Q: What does LDA on r2SCAN+rVV10 geometries give for a free-standing (100) film of 6 cation layers cut from polar orthorhombic (Pca21) HfO2 (polar axis c, 1×2 cell, bare, doped with 2 Nd for Hf and 1 O vacancy per 51 Å² cell, dopants in the outermost cation layer) (remark: not checked against measurements; the doped film is only metastable; includes a lasting rearrangement of the host)?
A: The Nd incorporation energy from hexagonal Nd2O3 with monoclinic HfO2 formed is -0.387 eV per Nd and the change in vacuum-level discontinuity on dopant incorporation (surface near the dopants minus remote surface) is -0.98 eV.

Task: estimate the one-shot HSE06 on r2SCAN+rVV10 orbitals and geometries result for an unsupported (-111) nanosheet comprising 6 cationic layers of m-Hf0.5Zr0.5O2 (P21/c) (Hf and Zr on alternating cation planes, unpassivated surfaces, 2 Nd_Hf and 1 V_O per 44 Å² supercell, dopants in the first (outermost) cation layer) (remark: not checked against measurements).
Answer: Nd incorporation energy from hexagonal Nd2O3 with monoclinic HfO2 formed -0.537 eV per Nd